First-principles data

compound, space group, system, theory, remark, result
CuAu-type NbIr, -, "Y at the Nb position, on 1 of 16 sublattice sites", vdW-DF3-opt1, -, D(E) averaged from about 0.4 eV below to about 0.4 eV above EF 0.832 states/eV per atom
tetragonal BaCu2GaS4, #121, "neutral antisite Ga on the S sublattice, supercell size: 32 atoms", HSE06, -, D(E) averaged from about 0.4 eV below to about 0.4 eV above EF 0.230 states/eV per atom
Se, Pm-3m, "Br substituting for Se, 1 in 32", mTASK, -, D(E) averaged from about 0.4 eV below to about 0.4 eV above EF 0.466 states/eV per atom
trigonal InAlNSb, #156, -, r2SCAN, -, D(E) averaged from about 0.4 eV below to about 0.4 eV above EF 0.134 states/eV per atom
trigonal ordered Ta0.5Nb0.5C, #157, "neutral Nb vacancy (3-fold site), supercell size: 36 atoms", HSE06, -, D(E) averaged from about 0.4 eV below to about 0.4 eV above EF 0.266 states/eV per atom
cubic ZrFeCo4, #216, "neutral Fe vacancy, supercell size: 24 atoms", vdW-DF-cx, -, D(E) averaged from about 0.4 eV below to about 0.4 eV above EF 1.318 states/eV per atom; spin polarization ratio near the Fermi energy -61.05 %; M_tot per cell 27.5 Bohr magnetons; maximum site-projected spin moment 2.839 Bohr magnetons
monoclinic NbMo3S3Se5, #8, "neutral S vacancy (next to 3 Mo), supercell size: 24 atoms", rVV10, -, D(E) averaged from about 0.4 eV below to about 0.4 eV above EF 0.424 states/eV per atom
monoclinic ordered Sn0.4Ge0.6, #8, "neutral O interstitial, supercell size: 30 atoms", PBEsol, -, D(E) averaged from about 0.4 eV below to about 0.4 eV above EF 0.094 states/eV per atom
cubic RuIr3, #221, "Fe at the Ir position, on 1 of 24 sublattice sites", r2SCAN, -, D(E) averaged from about 0.4 eV below to about 0.4 eV above EF 0.854 states/eV per atom; spin polarization ratio near the Fermi energy -0.90 %; maximum site-projected spin moment 3.158 Bohr magnetons
Nb3In, Pm-3n, "Au substituting for In, 12.5% Au", HSEsol, -, D(E) averaged from about 0.4 eV below to about 0.4 eV above EF 0.943 states/eV per atom
RuNi3Si8, Fmmm, "neutral Ni vacancy (site 2 of 2), 24-atom cell", LDA, -, D(E) averaged from about 0.4 eV below to about 0.4 eV above EF 0.271 states/eV per atom
rhombohedral Y2Rh3Si, #166, "neutral antisite Y on the Rh sublattice, supercell size: 24 atoms", mBEEF, -, D(E) averaged from about 0.4 eV below to about 0.4 eV above EF 0.513 states/eV per atom
MnCo2Ni, P4/mmm, -, r2SCAN, doubtful: it relaxed to a cell whose proportions differ from the given one's by over 8%, D(E) averaged from about 0.4 eV below to about 0.4 eV above EF 0.863 states/eV per atom; spin polarization ratio near the Fermi energy -57.14 %; maximum site-projected spin moment 3.552 Bohr magnetons
Mg14InGa, P4/mmm, "Li substituting for Ga, 1 in 4", r2SCAN, doubtful, D(E) averaged from about 0.4 eV below to about 0.4 eV above EF 0.357 states/eV per atom
tetragonal Ca2PdIn, #123, "neutral antisite Ca on the Pd sublattice, supercell size: 32 atoms", r2SCAN, -, D(E) averaged from about 0.4 eV below to about 0.4 eV above EF 0.536 states/eV per atom
tetragonal SrMg6Al2, #123, "neutral antisite Sr on the Mg sublattice (site 1 of 3), supercell size: 72 atoms", MS-B86bl, -, D(E) averaged from about 0.4 eV below to about 0.4 eV above EF 0.432 states/eV per atom
monoclinic Co2Pd3Ni, #8, "Ga at the Ni position, on 1 of 6 sublattice sites", HSE06, -, D(E) averaged from about 0.4 eV below to about 0.4 eV above EF 0.341 states/eV per atom; spin polarization ratio near the Fermi energy -31.04 %
rhombohedral Hf2TiVN4, #166, "O at the N position (next to 3 Hf and 3 V), 25% O-doped", HSE06, -, D(E) averaged from about 0.4 eV below to about 0.4 eV above EF 0.202 states/eV per atom; spin polarization ratio near the Fermi energy -19.22 %; M_tot per cell 2.667 Bohr magnetons; maximum site-projected spin moment 2.196 Bohr magnetons
tetragonal Ta8Al, #139, -, r2SCAN, -, D(E) averaged from about 0.4 eV below to about 0.4 eV above EF 0.941 states/eV per atom
monoclinic TaRh, #11, -, SOGGA, -, D(E) averaged from about 0.4 eV below to about 0.4 eV above EF 0.728 states/eV per atom
BaCaGa2Si2, P63/mmc, -, PBEsol+D3(BJ), -, D(E) averaged from about 0.4 eV below to about 0.4 eV above EF 0.393 states/eV per atom
monoclinic Ta3WS7Se, #8, "neutral native S interstitial, supercell size: 36 atoms", HSE06, -, D(E) averaged from about 0.4 eV below to about 0.4 eV above EF 0.405 states/eV per atom
hexagonal Sc2Zn3Al, #194, "neutral Zn vacancy, supercell size: 36 atoms", PBEsol, -, D(E) averaged from about 0.4 eV below to about 0.4 eV above EF 0.808 states/eV per atom
monoclinic La4SnSbSe2, #10, -, HSEsol, doubtful, D(E) averaged from about 0.4 eV below to about 0.4 eV above EF 0.259 states/eV per atom